At the DFT (r2SCAN) level, the (100) Ga₃YZn surface [I4mm] (slab thickness = 6.2 Å) shows a work function of 4.32 eV.